DFT results

transition-state theory on PBEsol with r2SCAN+rVV10's prefactor run on lone Mo adatom on the Si-alloyed Cu(111) surface, with Si in 25% of top-layer sites (remark: not checked against measurements; functionals disagree on its spin; the added element's arrangement is assumed) finished: single-path hopping rate in the most favourable direction at 25 °C = 20 s⁻¹, single-path hopping rate in the most favourable direction at 100 °C = 3400 s⁻¹, single-path hopping rate in the most favourable direction at 250 °C = 1.1e+06 s⁻¹, single-path hopping rate in the most favourable direction at 400 °C = 2.8e+07 s⁻¹